First-principles data

Within GW (G0W0@PBE), TiSiO4 in Cmmm (+4.5% uniaxial strain along [001]) is found to have a calculated band gap of 2.85 eV.